DFT results

Task: estimate the r2SCAN result for a ScV2Ga4(101) slab (space group #139) (12.0 Å thick).
Answer: mean distance to the nearest neighbour 2.569 Å, distance between the film's outermost nuclei 10.57 Å and shortest distance between two atoms 2.407 Å